Compound, Symmetry, Case, Method, Remark, Magnetic moment [μ_B/atom]
FeIr₄, #12, -2% biaxial strain parallel to (001), hybrid DFT (HSE06), -, 0.00
AlB2-type CrB2, P6/mmm, -1% biaxial strain in the (0001) plane, AM05, -, 0.01
NiPd₂Fe, #123, +2% biaxial strain parallel to (001), WC, -, 1.14
CuFeBr2I2, P1, -1% biaxial strain in the (010) plane, r²SCAN+rVV10, -, 0.00
CoRh4, I4/m, -, SCAN, -, 0.69
EuCuTeF, #129, -, hybrid DFT (HSE06), -, 1.75
CeScSi, #139, -, mBEEF, doubtful: the cell isn't fully relaxed, 0.69
Co₄Ni₃Ag, #115, -, DFT (PBEsol), -, 1.03
Hf3FeRh2, P4/mmm, +1.2% biaxial strain in the (001) plane, DFT (r2SCAN), doubtful, 0.17
Ti₃IrCo₂, #164, uniaxial strain ε = +1% along [11̄00], DFT (PBEsol), -, 0.39
CsCrSO₆, #149, parallel spins, PBEsol+U, -, 0.11
Pu₂O₂S (plutonium(III) oxysulfide), #164, uniaxial strain ε = +1.6% along [0001], DFT (PBEsol), -, 2.00
USbBi, #129, "+3.6% biaxial strain parallel to (001), zero out-of-plane strain", SCAN+rVV10, -, 0.00
BaFe₄O₇, #176, "uniaxial [11̄00] strain of +2.25%, laterally clamped", DFT (PBEsol), not the ground state, 1.00
ZnMn2TiO6, R3, +0.75% biaxial strain in the (0001) plane, revPBE0, -, 0.20
Co₄AgRu₅, #123, -, hybrid DFT (HSE06), doubtful, 1.70
Ag₄Ni₄Bi, #139, fixed Ag₄Cd₄Bi cell, DFT (PBEsol), -, 0.27
Mn₃Sn, #194, at 2 GPa, HSE12s, -, 2.86
V₅Ru₄Pt, #123, fixed V₅Ru₄Co cell, DFT (r2SCAN), -, 0.56
MoBr4, C2/m, +0.8% uniaxial strain along [001], DFT (LDA), -, 0.00
MnCoNi6, Pmm2, "+1.5% uniaxial strain along [001], other dimensions held", DFT (PBEsol), -, 1.06
Mn2GeCl6, P-31m, -, hybrid DFT (HSE06), -, 1.11
RbAgRuCl₆, #149, fixed KAgRuCl₆ cell, DFT (r2SCAN), -, 0.22
Cr4Al11, P-1, -, TM, -, 0.31
Ba2LuRuO6, Fm-3m, -, vdW-DF-cx, -, 0.29
Sr₃LaRuZnO₈, #38, -0.8% biaxial strain parallel to (100), DFT (PBEsol), -, 0.21
FeRhNi₄, #38, +2% biaxial strain parallel to (001), BEEF-vdW, -, 1.05
PuRu₂Si₂, #69, -, MVS, not the ground state, 0.00
SmPd₃B, #221, -, WC, -, 1.12
NaCl-type uranium monobismuthide, -, -, DFT (r2SCAN), -, 1.48
Ti₂CrN₃, #139, -, OFR2, -, 0.33
Li₂CrBr₅, #8, -, hybrid DFT (HSE06), -, 0.00